Calculations on scandium replacing zinc (Sc$_{\mathrm{Zn}}$) in MgZnO$_2$ (Pmc2$_1$, orthorhombic) (ordered alloy, chemical potentials referenced to the elemental phases) with DFT-HSE06 (remark: a hybrid suits this metal reservoir poorly; not checked against measurements) yield a formation energy for E$_F$ in the middle of the band gap of -5.20 eV, a stable charge state q at midgap E$_F$ of 1 e and an E$_f$(q = +1, E$_F$ = E$_{VBM}$) of -7.13 eV.